Calculated properties

Within r2SCAN, a single aluminum vacancy near the interface of fully strained Al0.25Ga0.75N on (0001)-oriented GaN (3.5 Å into the Al0.25Ga0.75N from interface 2, the N-face (000-1) of GaN against Al0.25Ga0.75N, site bonded to 4 N) (remark: one site in one model; shallow levels aren't counted; the defect moves or rebonds away from this site) is found to have a stable charge with the Fermi level at the VBM of GaN of 3 e and a stable charge with the Fermi level at the CBM of GaN of -3 e.

a gallium vacancy near the interface of Al2SiO5 with the (0001) surface of GaN (GaN side of interface 1, the Ga-face (0001) of GaN facing Al2SiO5, 0.8 Å in, 3 N and 1 O neighbours) was studied in r2SCAN (remark: one site in one model; shallow levels aren't counted; the defect moves or rebonds away from this site; includes a wider rearrangement of the stack), where its stable charge with the Fermi level at the VBM of GaN equals 3 e and its stable charge with the Fermi level at the CBM of GaN equals -3 e.

Within HSE06, a near-interface Si dangling bond (3 × N back bonds) with SH added, Si3N4 on polar GaN faces (interface 2, GaN (000-1) (N face)/amorphous Si3N4, d = 1.0 Å into the Si3N4) (remark: one site in one model; shallow levels aren't counted; a lower structure may be missing; the passivant also bonds to other atoms; the passivant doesn't stay bonded at the defect; the defect moves or rebonds away from this site; a nearby site is lower; a lower state of another sort isn't counted) is found to have a stable charge with the Fermi level at the VBM of GaN of 4 e and a stable charge with the Fermi level at the CBM of GaN of 0.00 e.

a near-interface O interstitial at SiO2 on GaN(1-100) (defect bonded to 2 Ga and 1 Si at q = +2 and to 1 Ga and 1 Si at q = -2, located in amorphous SiO2 0.7 Å from interface 1) was studied in HSE06 (remark: one site in one model; shallow levels aren't counted; includes a wider rearrangement of the stack; the defect moves or rebonds away from this site), where its stable charge with the Fermi level at the VBM of GaN equals 2 e and its stable charge with the Fermi level at the CBM of GaN equals -2 e.